compound & symmetry & system & method & remark & result & observed \\
\hline
tetragonal HfTaIr4Zn2 & P4/mmm, no. 123 & - & HISS & - & density of states N(E) averaged over approximately E_F ± 0.2 eV 0.205 states/eV per atom & - \\
orthorhombic WMoRuPt & Ama2, no. 40 & fixed NbMoRuPt cell & r2SCAN+SOC & - & density of states N(E) averaged over approximately E_F ± 0.2 eV 0.723 states/eV per atom & - \\
cubic MoMn2Al & Fm-3m, no. 225 & - & vdW-DF2 & - & density of states N(E) averaged over approximately E_F ± 0.2 eV 0.860 states/eV per atom; average Fermi velocity 2.185 10⁵ m/s; near-E_F spin polarization -77.84 %; largest atomic spin magnetic moment 0.641 Bohr magnetons & - \\
tetragonal HfZrCN & I41md, no. 109 & - & optB88-vdW & - & density of states N(E) averaged over approximately E_F ± 0.2 eV 0.238 states/eV per atom & - \\
Pt2Mo-type MoNi2 & - & - & DFT (LDA) & - & density of states N(E) averaged over approximately E_F ± 0.2 eV 0.694 states/eV per atom; average Fermi velocity 3.949 10⁵ m/s & - \\
tetragonal ScPd4InGa2 & P4/mmm, no. 123 & - & DFT-HSE06 & - & density of states N(E) averaged over approximately E_F ± 0.2 eV 0.355 states/eV per atom & - \\
γ-TiCu & P4/nmm & +3% biaxial strain in the (110) plane & optB88-vdW & - & density of states N(E) averaged over approximately E_F ± 0.2 eV 0.631 states/eV per atom; average Fermi velocity 3.794 10⁵ m/s; E_strain 17.59 meV/atom; mean in-plane stress σ_∥ (positive = tensile) 6.488 GPa & - \\
tetragonal TiNi6In & P4/mmm, no. 123 & - & SCAN & - & density of states N(E) averaged over approximately E_F ± 0.2 eV 0.821 states/eV per atom & - \\
hexagonal InTi5 & P-6m2, no. 187 & pressurized to 10 GPa & DFT-r2SCAN & - & density of states N(E) averaged over approximately E_F ± 0.2 eV 0.826 states/eV per atom & - \\
ScPb & Cmcm & - & DFT-PBEsol & - & density of states N(E) averaged over approximately E_F ± 0.2 eV 0.633 states/eV per atom; average Fermi velocity 4.122 10⁵ m/s & - \\
tetragonal Ta2Se & P4/nmm, no. 129 & +1% biaxial strain parallel to (001) & SCAN+rVV10 & - & density of states N(E) averaged over approximately E_F ± 0.2 eV 0.566 states/eV per atom; E_strain 3.745 meV/atom; mean in-plane stress σ_∥ (positive = tensile) 3.402 GPa & - \\
orthorhombic La2Ir2Ni & Immm, no. 71 & (001) in-plane biaxial strain of +4.5%, no out-of-plane cell relaxation & DFT-HSE06 & - & density of states N(E) averaged over approximately E_F ± 0.2 eV 0.414 states/eV per atom; E_strain 65.16 meV/atom; mean in-plane stress σ_∥ (positive = tensile) 9.709 GPa & - \\
tetragonal BaAg2As2 & I4/mmm, no. 139 & fixed BaAg2Si2 cell & r2SCAN-L & - & density of states N(E) averaged over approximately E_F ± 0.2 eV 0.289 states/eV per atom & - \\
trigonal HfNi2As2 & P-3m1, no. 164 & - & DFT-PBEsol & - & density of states N(E) averaged over approximately E_F ± 0.2 eV 0.567 states/eV per atom; C11 246.3 GPa; C12 131.4 GPa; C13 104.0 GPa; C33 229.4 GPa; C44 -10.80 GPa & - \\
rhombohedral Zr3N2 & R-3m, no. 166 & - & OFR2 & - & density of states N(E) averaged over approximately E_F ± 0.2 eV 0.478 states/eV per atom & - \\
cubic InCuSb & F-43m, no. 216 & fixed AgCuSb cell & DFT-PBEsol & doubtful & density of states N(E) averaged over approximately E_F ± 0.2 eV 0.386 states/eV per atom; average Fermi velocity 10.23 10⁵ m/s & - \\
orthorhombic MoNiSi & Imma, no. 74 & fixed MoNiGa cell & DFT-PBEsol & - & density of states N(E) averaged over approximately E_F ± 0.2 eV 0.687 states/eV per atom; polarization-averaged intraband plasma energy 3.190 eV; orientationally averaged ρλ figure of merit 14.38 10⁻¹⁶ Ω m² & - \\
rhombohedral Nb2Cr3Mo & R-3m, no. 166 & +0.5% biaxial strain parallel to (0001) & DFT-PBEsol & - & density of states N(E) averaged over approximately E_F ± 0.2 eV 1.233 states/eV per atom; E_strain 0.668 meV/atom; mean in-plane stress σ_∥ (positive = tensile) 1.313 GPa & - \\
tetragonal Ti2W & I4/mmm, no. 139 & - & DFT-r2SCAN & - & density of states N(E) averaged over approximately E_F ± 0.2 eV 1.592 states/eV per atom; average Fermi velocity 2.805 10⁵ m/s & - \\
tetragonal Mg2TiGa & P4/mmm, no. 123 & - & AM05 & - & density of states N(E) averaged over approximately E_F ± 0.2 eV 0.589 states/eV per atom; average Fermi velocity 3.571 10⁵ m/s & - \\
orthorhombic Ba2Ag3Ga & Pmm2, no. 25 & - & BEEF-vdW & - & density of states N(E) averaged over approximately E_F ± 0.2 eV 0.651 states/eV per atom & - \\
L21 MnCu2Al & - & - & TPSS & - & density of states N(E) averaged over approximately E_F ± 0.2 eV 0.328 states/eV per atom; average Fermi velocity 7.650 10⁵ m/s; near-E_F spin polarization -0.93 %; largest atomic spin magnetic moment 3.449 Bohr magnetons & ordered moment = 4 μB (Heusler, for Mn) \\
rhombohedral HfTiCN & R3m, no. 160 & - & DFT-PBEsol & - & density of states N(E) averaged over approximately E_F ± 0.2 eV 0.298 states/eV per atom; average Fermi velocity 6.709 10⁵ m/s; polarization-averaged intraband plasma energy 6.190 eV; ħω_p,ab 6.141 eV; c-axis Drude plasma frequency 6.286 eV; orientationally averaged ρλ figure of merit 9.433 10⁻¹⁶ Ω m² & - \\
rhombohedral BaPt3 & R-3m, no. 166 & ε_[11-20] = -4.5%, uniaxial & DFT-HSE06 & - & density of states N(E) averaged over approximately E_F ± 0.2 eV 0.347 states/eV per atom; average Fermi velocity 7.439 10⁵ m/s; E_strain 43.98 meV/atom; uniaxial normal stress (compression negative) -12.47 GPa & - \\